Compound & Symmetry & Theory & Atomic volume [Å³/atom] \\
\hline
MgSnSSe & C2/m & DFT-PBEsol & 22.1 \\